a single Mo adatom on Cu(111) under 3% of biaxial tension
functional: transition-state theory on RPBE with r2SCAN+rVV10's prefactor
remark: not checked against measurements; only a scale, as the barrier is under 3 kT
adatom hop rate per path along the easy diffusion direction at 25 °C: 6.4e+11 s⁻¹
adatom hop rate per path along the easy diffusion direction at 100 °C: 7.4e+11 s⁻¹
adatom hop rate per path along the easy diffusion direction at 250 °C: 8.6e+11 s⁻¹
adatom hop rate per path along the easy diffusion direction at 400 °C: 9.4e+11 s⁻¹

isolated Cu adatom on Ru(0001) with 25% Mo in the top layer
functional: transition-state theory on RPBE with r2SCAN+rVV10's prefactor
remark: not checked against measurements; the added element's arrangement is assumed
adatom hop rate per path along the easy diffusion direction at 25 °C: 1.6e+09 s⁻¹
adatom hop rate per path along the easy diffusion direction at 100 °C: 6.6e+09 s⁻¹
adatom hop rate per path along the easy diffusion direction at 250 °C: 3.4e+10 s⁻¹
adatom hop rate per path along the easy diffusion direction at 400 °C: 8.3e+10 s⁻¹

a single Cu adatom on Mo(110) with Sb in a quarter of its top layer
functional: transition-state theory on r2SCAN+rVV10
remark: not checked against measurements; a lower site may have been missed; the added element's arrangement is assumed
adatom hop rate per path along the easy diffusion direction at 25 °C: 9.6 s⁻¹
adatom hop rate per path along the easy diffusion direction at 100 °C: 2000 s⁻¹
adatom hop rate per path along the easy diffusion direction at 250 °C: 840000 s⁻¹
adatom hop rate per path along the easy diffusion direction at 400 °C: 2.4e+07 s⁻¹